[HSE06] SnGeSi10 (P1): calculated bandgap energy = 0.88 eV